First-principles data

We ran PBEsol on HSE06 geometries on the Liᵢ–Au_Si center in silicon (charge 0, spin 1, about C3v symmetry, nucleus: Si with 4 Si at 2.36 Å, 5.95 Å from the atom with the most spin, mean of 6 alike) (remark: the ground state is unsure; the isotropic part lacks core polarization) and found that its isotropic HFCC of ²⁹Si is -10.9 MHz and its ²⁹Si anisotropic HFCC A_aniso (A∥ = A_iso + 2A_aniso) is -2.10 MHz.
When vanadium incorporated on the Si sublattice in zinc-blende silicon carbide (3C polytype, charge 0, spin 1/2, about D2d symmetry, nucleus: Si with 4 C at 1.89 Å, 4.36 Å from the atom with the most spin, mean of 4 alike) is calculated with DD-PBE0 on HSE06 geometries (remark: the isotropic part lacks core polarization), the isotropic HFCC of ²⁹Si is -0.91 MHz and the ²⁹Si anisotropic HFCC A_aniso (A∥ = A_iso + 2A_aniso) is -0.21 MHz.
We ran PBEsol on HSE06 geometries on the point defect Re_Si in beta-silicon nitride (charge +2, spin 1/2, about Cs symmetry, nucleus: Si with 4 N at 1.70 to 1.78 Å, 3.03 Å from the atom with the most spin, mean of 2 alike) (remark: the isotropic part lacks core polarization) and found that its isotropic HFCC of ²⁹Si is -26.2 MHz and its ²⁹Si anisotropic HFCC A_aniso (A∥ = A_iso + 2A_aniso) is -2.68 MHz.